Formula & Space group & Method & Remark & Magnetization M [μB/atom] \\
\hline
ScHf2V3Al3 & R-3m & DFT (r2SCAN) & - & 0.00 \\
Sr2MnIF5 & C2/m & DFT (r2SCAN) & - & 0.00 \\
Na2CoO3 & Fddd & DFT (r2SCAN) & - & 0.00 \\
Cs2CuAs2O7 & Imm2 & DFT (r2SCAN) & - & 0.00 \\
Li6Zn5O8 & Pmm2 & DFT (r2SCAN) & - & 0.00 \\
RbFeCl3 & I4/mcm & DFT (r2SCAN) & - & 0.00 \\
Rb4Fe4O7F2 & P321 & DFT (r2SCAN) & - & 0.00 \\
RbAgFeF6 & P4/nmm & r2SCAN+U & - & 0.00 \\
Pb2FeTaO6 (lead iron tantalate) & R3m & r2SCAN+U & - & 0.00 \\
LiEuGaF6 & P312 & r2SCAN+rVV10 & the magnetic order is undecided & 0.78 \\
TiNiGe & R-3m & DFT (r2SCAN) & - & 0.00 \\
IrSeI & Pnma & r2SCAN+rVV10 & - & 0.00 \\